Simulation summary

We ran PBEsol on AlGa2As2Sb [P3m1] and found that its formation energy is -0.26 eV/atom.

When ordered PbAl0.25Ga0.75SiH [P3m1] is calculated with optB88-vdW (remark: doubtful: it includes the strain energy of another functional's geometry), the formation energy is 0.25 eV/atom.